Relaxed structures from a DFT study of cleavage through a sheet of Sb on Fe sites in the (100) plane of Fe (Im-3m); 3.22 Sb per nm² or 1 per 4 primitive cells of the plane, neutral cell, cut between atomic planes 1.39 Å apart

They can include metastable forms, forms that only their symmetry keeps from distorting, and reference structures, such as a clean host or a free molecule. Many lattices were held, and may come from another functional. Learned potentials proposed many of the starting structures, and made any amorphous part.

A slab (39 Fe and 1 Sb atoms, net moment 88.2 μB), relaxed in PBEsol with the first 8 atoms held:
40
Lattice="5.5761 0 0 0 5.5761 0 0 0 25" pbc="T T F"
Fe 1.393 1.395 11.826
Fe 4.181 1.395 11.826
Fe 1.393 4.183 11.826
Fe 4.181 4.183 11.826
Fe 2.787 0.001 13.22
Fe 5.575 0.001 13.22
Fe 2.787 2.789 13.22
Fe 5.575 2.789 13.22
Fe 1.392 1.393 6.26
Fe 4.183 1.393 6.26
Fe 1.392 4.184 6.26
Fe 4.183 4.184 6.26
Fe 2.787 0.001 7.628
Fe 5.575 0.001 7.63
Fe 2.787 2.789 7.627
Fe 5.575 2.789 7.628
Fe 1.394 1.396 9.048
Fe 4.18 1.396 9.048
Fe 1.394 4.182 9.048
Fe 4.18 4.182 9.048
Fe 2.787 0.001 10.438
Fe 5.575 0.001 10.442
Fe 2.787 2.789 10.438
Fe 5.575 2.789 10.438
Fe 1.395 1.396 14.608
Fe 4.18 1.396 14.608
Fe 1.395 4.181 14.608
Fe 4.18 4.181 14.608
Fe 2.787 0.001 15.998
Fe 5.575 0.001 16.006
Fe 2.787 2.789 15.997
Fe 5.575 2.789 15.998
Fe 1.402 1.404 17.421
Fe 4.172 1.404 17.421
Fe 1.402 4.174 17.421
Fe 4.172 4.174 17.421
Fe 5.575 0.001 18.721
Fe 2.787 0.001 18.775
Fe 5.575 2.789 18.775
Sb 2.787 2.789 19.259

A periodic cell of the crystal with a sheet of the guest (Fe39Sb, net moment 81.1 μB), relaxed in PBEsol with its height free:
{"group": "P4/mmm", "cell": {"a": 5.576, "c": 14.156}, "sites": [["Fe", "1d", 0.5, 0.5, 0.5], ["Fe", "2e", 0, 0.5, 0.5], ["Fe", "2g", 0, 0, 0.0987], ["Fe", "2g", 0, 0, 0.2967], ["Fe", "2h", 0.5, 0.5, 0.0989], ["Fe", "2h", 0.5, 0.5, 0.295], ["Fe", "4i", 0, 0.5, 0.0985], ["Fe", "4i", 0, 0.5, 0.2959], ["Fe", "4j", 0.2502, 0.2502, 0], ["Fe", "8r", 0.2494, 0.2494, 0.1967], ["Fe", "8r", 0.2578, 0.2578, 0.3939], ["Sb", "1b", 0, 0, 0.5]]}
